Computed values

* β-gallium oxide, O-site Cl (ClO), O site, CN = 3, incl. 2 Ga_oct, q = +1: r²SCAN minimum principal value of the onsite force-constant tensor Φii of the chlorine atom 7.1 eV/Å², on-site IFC of Cl (intermediate axis) 8.6 eV/Å², on-site force constant of Cl along the stiffest direction 15.0 eV/Å²
* amorphous In-Ga oxide (In:Ga = 1:1), O atom (bonded to 1 In and 2 Ga; 2.67 Å from the defect) at interstitial H (charge -1; as H on metal; nearest metals Ga at 1.6 Å, In at 1.9 Å, Ga at 2.7 Å, In at 2.9 Å and Ga at 3.0 Å): HSE06 on r2SCAN geometries (remark: such values missed their lab check; a learned potential made the glass; usually not the lowest form at this charge) oxygen-17 quadrupolar coupling C_Q 4.71 MHz
* wurtzite-type Al0.67Sc0.33N with charge-balanced vacancy concentrations of 2.08% on the cation sublattice and 2.08% on the N sublattice, σ = 0, single SQS configuration, Al31Sc16N47: r2SCAN+rVV10 (Z*11 + Z*22)/2 of Al, mean, with axis 3 along c 2.61 e, Z*33(Al), mean, with axis 3 along c 2.73 e, (Z*11 + Z*22)/2 of Sc, mean, with axis 3 along c 3.01 e, Z*33(Sc), mean, with axis 3 along c 3.35 e, (Z*11 + Z*22)/2 of N, mean, with axis 3 along c -2.75 e, Z*33(N), mean, with axis 3 along c -2.94 e
* AlMe2Cl adsorbed on aminated monoclinic HfO2(001), with 3.8 bridging NH2 and 3.8 bridging OH per nm², intact molecule, surface coverage 0.95 nm^-2: RPA@PBEsol//r2SCAN+rVV10 (remark: not checked against measurements; counts from the monomer, though the vapour can be largely dimers; the surface is metastable, as it has a lower form) adsorption energy E_ads (negative = exothermic) -1.84 eV
* electron-induced heterolytic cleavage MoO2ClBr → MoO2Br⁺ + Cl⁻ in the gas phase: CCSD(T)//ωB97X-D3(BJ) (remark: not checked against measurements; some of this molecule's thresholds have a large triples correction) thermodynamic energy threshold E_thr at 0 K 9.82 eV
* nitrogen segregated at the Rh(111)∥TiN(001) coincidence interface, area per solute 1.00 nm², supercell with 16:11 surface cells, rotation angle 4.3°, in-plane strains in TiN of 2.4% and -0.8%: RPBE (remark: not checked against measurements; an idealized interface, with no sites tried inside the TiN) min E_seg vs. interstitial solute in bulk Rh (E_seg < 0: segregation favored) -0.92 eV
* amorphous indium-gallium oxide (1:2 In:Ga), O atom (of a hydroxyl; neighbours Ga at 1.97 Å (which has 5 O), Ga at 1.99 Å (6 O); H at 0.970 Å; 0.97 Å from the defect) at interstitial H (charge +1; as a hydroxyl; nearest metals Ga at 2.5 Å, Ga at 2.5 Å, Ga at 2.7 Å, Ga at 3.3 Å and Ga at 3.5 Å): r²SCAN (remark: not checked against measurements; a learned potential made the glass; without the cell's charged background, about 0.2 eV higher per unit of positive charge; with the core hole its sign may differ) initial-state O 1s core-level shift (CLS) from the mean O binding energy in the defect-free film 0.85 eV, initial-state O 1s core-level shift (CLS) from the same atom's binding energy in the pristine structure 1.49 eV
* bare Cu(111) slab, tricarbonyl(trimethylenemethane)ruthenium adsorbed on a full inhibitor layer of methanesulfonic acid (bound by MeSO3H → CH3SO3* + ½ H2; 5.4 per nm²), 1.48 nm² supercell: r2SCAN+rVV10 (remark: the reference layer relaxed to a lower form) closest H···O contact, H of the molecule to O of an inhibitor 2.35 Å, height of the precursor Ru atom above the topmost heavy atom of the undisturbed layer 3.7 Å, net charge of the adsorbed molecule by Bader charge analysis 0.00 e
* gas-phase reaction between MoO2I2 and H2 yielding the addition product Mo(OH)2I2: transition-state theory with Eckart tunneling on ωB97M-V//ωB97X-D3(BJ) (remark: not checked against measurements; needs a change of spin, so may be far slower; may be far slower at low pressure; a path in another spin may be far faster) log10 of the high-pressure-limit rate constant (cm³ molecule⁻¹ s⁻¹) for the singlet pathway at 100 °C -40.6, log10 of the high-pressure-limit rate constant (cm³ molecule⁻¹ s⁻¹) for the singlet pathway at 200 °C -35.8, log10 of the high-pressure-limit rate constant (cm³ molecule⁻¹ s⁻¹) for the singlet pathway at 300 °C -32.0, log10 of the high-pressure-limit rate constant (cm³ molecule⁻¹ s⁻¹) for the singlet pathway at 400 °C -29.2
* Y-doped layered hexagonal Al0.67Sc0.33N (8.33% of cation sites, layers held flat), -1% biaxial strain relative to the wurtzite phase's (0001) plane, one Al28Sc16Y4N48 SQS cell: r²SCAN (remark: not checked against measurements) lattice parameter a 3.295 Å, c-axis length 4.646 Å
* cubic InP (indium phosphide) [F-43m], slip by 1/2[1-10] on (111), shuffle-type slip, interplanar direction extended by 3%, energy counted with the work against the fixed normal stress: r²SCAN (remark: not checked against measurements) unstable SFE with both in-plane and out-of-plane relaxation 943 mJ/m², position of the unstable stacking fault as a fraction of the slip vector (normal and lateral relaxation) 0.5
* splitting of a free VO(NH2) molecule into neutral V(NH2) and O fragments: B2GP-PLYP-D3(BJ)//ωB97X-D3(BJ) (remark: not checked against measurements) ΔE_diss(0 K) 6.49 eV
* adsorbed CH3CH2CHC on Al-terminated θ-CuAl2(001): rev-vdW-DF2 net atoms-in-molecules (AIM) charge of the adsorbate -1.72 e, ΔΦ_ads at an area of 1.46 nm² per adsorbate -0.22 eV, highest harmonic vibrational frequency of the adsorbate 3012 1/cm
* thermal ALD of NiSi on Ni/Si-terminated NiSi(111) from NiCp2, then Si3H8, doses: 10 Pa for 2 s then 100 Pa for 10 s, with 5 s purges: a mean-field microkinetic model on r2SCAN+rVV10//rev-vdW-DF2 (worse than guessing on published processes) (remark: this model missed its lab check; the model has no sink for the precursor's carbon, so any that stays limits growth; no growth of NiSi, with solid C favoured; that may be false, as this functional puts deposition too far uphill) net Ni GPC at 300 °C 0.00 atoms/nm², net Si GPC at 300 °C 0.00 atoms/nm²
* hexagonal GaCaGe [P6_3/mmc], at the r2SCAN equilibrium geometry: PBEsol a-axis ρ₀λ figure of merit in the constant-mean-free-path approximation 48.9 ×10⁻¹⁶ Ω m², ρ₀λ product along c (constant mean free path approximation) 25.1 ×10⁻¹⁶ Ω m², ρ0λ from the directionally averaged conductivity in the constant-mean-free-path approximation 37.2 ×10⁻¹⁶ Ω m²
* an isolated pair of neutral S and Ti atoms, lowest electronic state found, classical scattering by the repulsive part of the potential, by centre-of-mass energy: scalar-relativistic MP2 (remark: not checked against measurements) momentum transfer cross-section σmt at a collision energy of 100 eV 3.17 Å², momentum transfer cross-section σmt at a collision energy of 300 eV 1.90 Å², momentum transfer cross-section σmt at a collision energy of 1000 eV 0.885 Å², momentum transfer cross-section σmt at a collision energy of 3000 eV 0.391 Å²
* ZnO (zinc oxide), Zn-site Y (YZn), q = +1, defect density 1×10²⁰ cm⁻³, without phonon-carrier scattering, orientational average: r2SCAN + T-matrix and Boltzmann transport (remark: this method missed its lab check on dopants that give free carriers) lattice thermal conductivity at 300 K with defect scattering from the mass difference only 46.1 W m-1 K-1
* CuAu-ordered GaAlAs2 [P-4m2], Li on Ga's site, an ordered alloy: HSE06 (remark: a further charge may be stable) highest stable charge state 0.00 e, lower limit of the stable charge states -2 e
* MoO2Cl2* → MoO2Cl* + Cl* on O-precovered, Si-terminated tetragonal MoSi2(112) (12.1 O/nm²), surface cell area 1.24 nm²: harmonic transition-state theory on optB88-vdW//rev-vdW-DF2 (remark: the same calculation in rev-vdW-DF2 missed its lab check on clean surfaces' barriers; the layer has a lower arrangement that the search missed; the saddle has no imaginary mode on a rigid slab; the surface itself rearranges; the layer rearranges into a higher form than its reference, and a lower one may exist; may include a further rebuilding of the surface; DFT didn't follow the whole path) log10(sr) at 300 °C, with sr the reactive sticking coefficient without blocking by the layer -17.2
* gas-phase dissociative ionization e⁻ + SMe → CH3⁺ + S + 2 e⁻, parent molecule: methanethiyl radical: r2SCAN-D4//ωB97X-D3(BJ) (remark: not checked against measurements) thermodynamic energy threshold E_thr at 0 K 13.20 eV
* Cl_O defect in a-Ga-Zn-O (Ga/Zn = 1/2), O site with Ga–O = 1.92 Å and Zn–O = 1.96, 1.99, 2.09 Å before defect formation: DD-PBE0 (remark: a learned potential made the glass; not checked against measurements; one site in one model; includes a lasting rearrangement of the glass) ΔE for filling V_O with ½Cl2 (q = 0 → +1, EF = E_CBM, negative if favorable) -1.15 eV, ΔE for filling V_O with ½Cl2 (q = +2 → +1, EF = E_CBM, negative if favorable) -2.90 eV
* the reaction RhF2* → RhF* + F* on Rh(111): rev-vdW-DF2 (remark: this method missed its lab check; no saddle, as the path falls straight to the products) energy barrier of the proposed pathway from the adsorbed reactant 0.40 eV
* a-In–Ga–Zn–O with cation ratio In:Ga:Zn = 2:2:1, O atom (of a hydroxyl; neighbours Ga at 1.88 Å (which has 4 O), Ga at 1.96 Å (4 O); H at 0.991 Å; 0.99 Å from the defect) at interstitial H (charge +1; as a hydroxyl; nearest metals Ga at 2.4 Å, Ga at 2.4 Å, In at 2.9 Å, In at 3.1 Å and Ga at 3.1 Å): HSE06 on r2SCAN geometries (remark: such values missed their lab check; a learned potential made the glass) oxygen-17 quadrupolar coupling C_Q 6.87 MHz, EFG asymmetry parameter η 0.66
* the gas-phase dissociation FeI2(CO)2 → FeI2(CO) + CO: ωB97M-V//ωB97X-D3(BJ) (remark: not checked against measurements; a ground state's spin is unsure) ΔE_diss(0 K) 0.54 eV